DFT results

* ordered HgTe0.5S0.5 (#115): DFT-LDA Debye temperature (elastic) 131.7 K
* SrAu2O4 (I41/a), neutral Au vacancy, 28-atom cell, from the pure elements: GGA-PBEsol defect formation energy 4.5 eV
* ZrO2 (P42/nmc), (100) surface, 14.3 Å film: r²SCAN (remark: doubtful: the cells may differ in a second way, such as a distortion that only some of them made, so their differences needn't come from the stated change) γ_surf 1.3 J m-2; vs experiment: ZrO2 (tetragonal, P42/nmc): mean surface energy 0.9 J/m² (powder, nanostructure, surface enthalpy, nanocrystalline, area from XRD crystallite size, oxide melt solution calorimetry)
* Fe3Pt6NiAg2 (#12): WC net magnetic moment μ 1.1 μB/atom
* InGaAlP3 (#156), neutral P-on-Al antisite, vs. pure elements, 24 atoms/cell: GGA-PBEsol (remark: doubtful) defect formation energy 2.7 eV
* LaY2AlO6 (#36): r²SCAN formation energy -3.8 eV atom⁻¹
* Ba2In2O5 (Ima2), neutral In vacancy (6-fold site), 36-atom cell, from the pure elements: DFT-LDA (remark: doubtful: it includes the strain energy of another functional's geometry) defect formation energy 8.1 eV
* GaAlNAs (#156), neutral As vacancy (next to 3 Al and 1 Ga), 32-atom supercell: GGA-PBE DOS within ~0.4 eV of E_F 0.136 states/eV per atom